r2SCAN run on monoclinic FeTa3 (#11) finished: mean Ta Bader volume = 16.9 Å³, mean Fe Bader volume = 15.0 Å³
r2SCAN run on monoclinic ZnAuSb2 (#8) finished: mean Au Bader volume = 24.1 Å³, mean Zn Bader volume = 14.9 Å³, mean Sb Bader volume = 27.3 Å³
r²SCAN+rVV10 run on monoclinic Ga2Sr3Sb4 (#15) finished: me* (DOS) = 0.62 m₀, effective conduction band density of states (300 K) = 1.2e+19 cm⁻³, energy separation between the two lowest conduction bands = 0.14 eV, hole effective mass mp* = 0.26 m₀, m*_DOS,h = 0.28 m₀, NV (300 K) = 3.8e+18 cm⁻³
r2SCAN run on orthorhombic AlGa3NiY (#63) finished: L* = 81, a* value = 1, CIELAB yellow-blue coordinate b* = 0.00, C*ab = 1